Within RPBE on r2SCAN+rVV10 geometries, K adatom on a free-standing 1H-WSe$_2$ monolayer with two neighbouring V_Se2 column vacancies, top and bottom Se missing in each (remark: not checked against measurements) is found to have an energy barrier for passing through the monolayer from the landing site of 2.82 eV.
single Pb adatom on a free-standing pristine 1T-SnS$_2$ monolayer was studied in rev-vdW-DF2 on r2SCAN+rVV10 geometries (remark: not checked against measurements; may not be converged; the highest hop lies on one face, not in the crossing), where its energy barrier for passing through the monolayer from the landing site equals 1.84 eV.
Within RPBE on r2SCAN+rVV10 geometries, single Pt atom on freestanding single-vacancy (SV) graphene, one C atom removed (remark: not checked against measurements; leaving the opening costs more) is found to have an energy barrier for passing through the monolayer from the landing site of 3.35 eV.
one K atom on a free-standing octahedral (1T) HfSe$_2$ monolayer missing one Se atom from its upper face was studied in HSE06+rVV10 on r2SCAN+rVV10 geometries (remark: not checked against measurements; may not be converged), where its through-sheet diffusion barrier from above, starting at the landing site equals 5.06 eV and its energy barrier for penetration through the sheet from below, measured from the landing site equals 4.99 eV.
Within rev-vdW-DF2 on r2SCAN+rVV10 geometries, Na adatom on a free-standing 1H-MoSe$_2$ monolayer with two neighbouring V_Se2 column vacancies, top and bottom Se missing in each (remark: not checked against measurements) is found to have an energy barrier for passing through the monolayer from the landing site of 2.24 eV.
Within HSE06+rVV10 on r2SCAN+rVV10 geometries, Nb adatom on a free-standing 1H-MoS$_2$ monolayer with two neighbouring V_S2 column vacancies, top and bottom S missing in each (remark: not checked against measurements; a trap on the path costs more to leave; leaving the opening costs more) is found to have an energy barrier for passing through the monolayer from the landing site of 2.11 eV.
one Mo atom on free-standing pristine monolayer 1H-MoTe2 was studied in RPBE on r2SCAN+rVV10 geometries (remark: not checked against measurements; a trap on the path costs more to leave; assumes that the spin changes freely), where its energy barrier for passing through the monolayer from the landing site equals 0.95 eV.
Within HSE06+rVV10 on r2SCAN+rVV10 geometries, single Pt atom on suspended 1H-MoS$_2$ monolayer with a nearest opposite-face pair of S vacancies at 6% biaxial tension (remark: not checked against measurements) is found to have an energy barrier for passing through the monolayer from the landing site of 0.00 eV.
one Ru adatom on free-standing graphene with an isolated C vacancy at a biaxial tensile strain of 6% was studied in r2SCAN+rVV10 (remark: not checked against measurements; assumes that the spin changes freely; leaving the opening costs more), where its energy barrier for passing through the monolayer from the landing site equals 1.40 eV.
single Na atom on freestanding 1H-WSe$_2$ monolayer with one Se vacancy in the top Se layer was studied in r2SCAN+rVV10 (remark: not checked against measurements), where its through-sheet diffusion barrier from above, starting at the landing site equals 6.28 eV and its energy barrier for penetration through the sheet from below, measured from the landing site equals 5.71 eV.
Within HSE06+rVV10 on r2SCAN+rVV10 geometries, Ru adatom on freestanding pristine h-BN monolayer, biaxially stretched by 6% (remark: not checked against measurements) is found to have an energy barrier for passing through the monolayer from the landing site of 3.31 eV.
Within rev-vdW-DF2 on r2SCAN+rVV10 geometries, Al adatom on freestanding O-doped divacancy graphene with 4 O atoms substituted at the vacancy edge (remark: not checked against measurements; a trap on the path costs more to leave) is found to have an energy barrier for passing through the monolayer from the landing site of 1.13 eV.
one Sc atom on free-standing graphene with a divacancy whose 4 rim atoms are replaced by N was studied in rev-vdW-DF2 on r2SCAN+rVV10 geometries (remark: not checked against measurements; leaving the opening costs more), where its energy barrier for passing through the monolayer from the landing site equals 1.10 eV.
Within r2SCAN+rVV10, one Pt atom on free-standing monolayer 1H-WSe2 with two neighbouring Se vacancies in the upper face (remark: not checked against measurements; the path crosses beside the opening) is found to have a through-sheet diffusion barrier from above, starting at the landing site of 4.42 eV and an energy barrier for penetration through the sheet from below, measured from the landing site of 1.12 eV.
lone K adatom on a suspended 1H-MoS$_2$ sheet, one layer thick, with a 21.8° tilt boundary of pentagons and heptagons with S-S bonds was studied in rev-vdW-DF2 on r2SCAN+rVV10 geometries (remark: not checked against measurements; assumes that the spin changes freely), where its energy barrier for passing through the monolayer from the landing site equals 6.53 eV.
Mo single atom + 2 V_Se (adjacent, both top layer) in free-standing 1H-WSe$_2$ monolayer was studied in RPBE on r2SCAN+rVV10 geometries (remark: not checked against measurements; the top is a crossing of two electronic states; from below, a trap on the path costs more to leave; assumes that the spin changes freely), where its through-sheet diffusion barrier from above, starting at the landing site equals 3.44 eV and its energy barrier for penetration through the sheet from below, measured from the landing site equals 0.09 eV.
Within r2SCAN+rVV10, one Ir atom on suspended single-layer 1H-MoSe$_2$ with a vacancy cluster of one Mo plus three nearest-neighbour Se atoms, cut from the top face (remark: not checked against measurements; the top is a crossing of two electronic states; leaving the opening costs more) is found to have a through-sheet diffusion barrier from above, starting at the landing site of 0.20 eV and an energy barrier for penetration through the sheet from below, measured from the landing site of 0.14 eV.
Within RPBE on r2SCAN+rVV10 geometries, a single Li atom on a free-standing 1H-MoS$_2$ sheet one layer thick, with one S vacancy on its upper face, stretched 2% biaxially (remark: not checked against measurements; assumes that the spin changes freely) is found to have a through-sheet diffusion barrier from above, starting at the landing site of 4.36 eV and an energy barrier for penetration through the sheet from below, measured from the landing site of 4.28 eV.
a single Sn atom on free-standing monolayer 1H-MoS$_2$ doped with O at both S sites of one column was studied in HSE06+rVV10 on r2SCAN+rVV10 geometries (remark: not checked against measurements; assumes that the spin changes freely), where its energy barrier for passing through the monolayer from the landing site equals 4.75 eV.
Within r2SCAN+rVV10, single Ag atom on suspended graphene with a one-ring pore (six C atoms removed) and O substituted at its 6 rim sites (remark: not checked against measurements) is found to have an energy barrier for passing through the monolayer from the landing site of 0.10 eV.
Within r2SCAN+rVV10, one Zr atom on free-standing graphene with a hexavacancy (one ring removed) (remark: not checked against measurements; the atom falls into the opening, which then holds it; leaving the opening costs more) is found to have an energy barrier for passing through the monolayer from the landing site of 0.00 eV.
single Sb adatom on a free-standing pristine 1T-TiS$_2$ monolayer was studied in HSE06+rVV10 on r2SCAN+rVV10 geometries (remark: not checked against measurements; assumes that the spin changes freely), where its energy barrier for passing through the monolayer from the landing site equals 3.07 eV.
Within HSE06+rVV10 on r2SCAN+rVV10 geometries, Rh adatom on freestanding pristine 1H-MoS$_2$ monolayer, biaxially stretched by 6% (remark: not checked against measurements; a trap on the path costs more to leave) is found to have an energy barrier for passing through the monolayer from the landing site of 0.50 eV.
one Ni atom on free-standing monolayer 1H-WSe2 with one W vacancy was studied in RPBE on r2SCAN+rVV10 geometries (remark: not checked against measurements; the saddle is unconfirmed; assumes that the spin changes freely; leaving the opening costs more), where its through-sheet diffusion barrier from above, starting at the landing site equals 0.35 eV and its energy barrier for penetration through the sheet from below, measured from the landing site equals 0.35 eV.
single V adatom on a free-standing pristine 1T-HfS$_2$ monolayer was studied in RPBE on r2SCAN+rVV10 geometries (remark: not checked against measurements; the saddle is unconfirmed; an electronic state is unsure; assumes that the spin changes freely), where its energy barrier for passing through the monolayer from the landing site equals 2.56 eV.
Within HSE06+rVV10 on r2SCAN+rVV10 geometries, one Cs atom on free-standing monolayer h-BN with an isolated B vacancy, rim-substituted by 3 O atoms (remark: not checked against measurements) is found to have an energy barrier for passing through the monolayer from the landing site of 7.54 eV.
one Na atom on free-standing graphene with a single C vacancy was studied in r2SCAN+rVV10 (remark: not checked against measurements), where its energy barrier for passing through the monolayer from the landing site equals 5.64 eV.
single Ru atom on freestanding 1H-phase WSe$_2$ monolayer with two Se vacancies on opposite faces at nearest sites was studied in RPBE on r2SCAN+rVV10 geometries (remark: not checked against measurements; leaving the opening costs more), where its energy barrier for passing through the monolayer from the landing site equals 2.05 eV.
one Zn atom on free-standing monolayer h-BN with a six-atom hole (one ring) whose 6 rim atoms each carry one H was studied in RPBE on r2SCAN+rVV10 geometries (remark: not checked against measurements), where its energy barrier for passing through the monolayer from the landing site equals 1.55 eV.
Within HSE06+rVV10 on r2SCAN+rVV10 geometries, one Al atom on a free-standing octahedral (1T) HfSe$_2$ monolayer missing one Se atom from its upper face (remark: not checked against measurements; assumes that the spin changes freely) is found to have a through-sheet diffusion barrier from above, starting at the landing site of 1.72 eV and an energy barrier for penetration through the sheet from below, measured from the landing site of 1.16 eV.
Within r2SCAN+rVV10, one Sn atom on free-standing pristine monolayer 1T-HfSe2 (remark: not checked against measurements; may not be converged; assumes that the spin changes freely) is found to have an energy barrier for passing through the monolayer from the landing site of 3.50 eV.
one Mo atom on free-standing monolayer 1H-MoSe2 with a vacancy of one Mo and all its six Se neighbours was studied in r2SCAN+rVV10 (remark: not checked against measurements; the empty opening is metastable; leaving the opening costs more), where its energy barrier for passing through the monolayer from the landing site equals 0.73 eV and its E$_b$ for penetration through the sheet, from the most stable site equals 1.00 eV.